Simulation summary

gas-phase ligand exchange MoCp(CO)2(NO) + AlH3 → MoH(CO)2(NO) + AlH2Cp / transition-state theory with Eckart tunneling on PW6B95-D3(BJ)//ωB97X-D3(BJ) (remark: not checked against measurements; in ωB97M-V at 300 °C it's limited by the products' separation, so only an upper bound; one step's saddle wasn't found in DFT) / decadic logarithm of the reaction rate constant in cm³ per molecule per second at 100 °C in the high-pressure limit -38.0 / decadic logarithm of the reaction rate constant in cm³ per molecule per second at 200 °C in the high-pressure limit -31.3 / decadic logarithm of the reaction rate constant in cm³ per molecule per second at 300 °C in the high-pressure limit -26.9 / decadic logarithm of the reaction rate constant in cm³ per molecule per second at 400 °C in the high-pressure limit -23.9
the gas-phase protolysis TiF4 + H2O2 → Ti(OOH)F3 + HF / transition-state theory with Eckart tunneling on CCSD(T)//ωB97X-D3(BJ) (remark: the same calculation in ωB97M-V missed its lab check on rates; its basis overbinds saddles with such heavy atoms, so the barrier is probably too low) / decadic logarithm of the reaction rate constant in cm³ per molecule per second at 100 °C in the high-pressure limit -16.6 / decadic logarithm of the reaction rate constant in cm³ per molecule per second at 200 °C in the high-pressure limit -16.1 / decadic logarithm of the reaction rate constant in cm³ per molecule per second at 300 °C in the high-pressure limit -15.7 / decadic logarithm of the reaction rate constant in cm³ per molecule per second at 400 °C in the high-pressure limit -15.4
homogeneous gas-phase protolytic reaction between SiH(CH3)3 and N2H4 producing SiH(CH3)2(NHNH2) and CH4 / transition-state theory with Eckart tunneling on PW6B95-D3(BJ)//ωB97X-D3(BJ) (remark: the same calculation in ωB97M-V missed its lab check on rates) / decadic logarithm of the reaction rate constant in cm³ per molecule per second at 100 °C in the high-pressure limit -40.9 / decadic logarithm of the reaction rate constant in cm³ per molecule per second at 200 °C in the high-pressure limit -35.2 / decadic logarithm of the reaction rate constant in cm³ per molecule per second at 300 °C in the high-pressure limit -31.5 / decadic logarithm of the reaction rate constant in cm³ per molecule per second at 400 °C in the high-pressure limit -28.8
gas-phase oxidative addition of CH3CH2I to Ni(CO)3 to form Ni(C2H5)I(CO)3 / transition-state theory with Eckart tunneling on CCSD(T)//ωB97X-D3(BJ) (remark: the same calculation in ωB97M-V missed its lab check on rates; may be far slower at low pressure; backside and radical paths weren't searched; its basis overbinds saddles with such heavy atoms, so the barrier is probably too low) / decadic logarithm of the reaction rate constant in cm³ per molecule per second at 100 °C in the high-pressure limit -24.7 / decadic logarithm of the reaction rate constant in cm³ per molecule per second at 200 °C in the high-pressure limit -22.6 / decadic logarithm of the reaction rate constant in cm³ per molecule per second at 300 °C in the high-pressure limit -21.2 / decadic logarithm of the reaction rate constant in cm³ per molecule per second at 400 °C in the high-pressure limit -20.1